Simulation summary

## K2BaIrO4 [I-4m2], +2% biaxial strain in the (001) plane
optB88-vdW results
magnetic moment: 0.00 μB/atom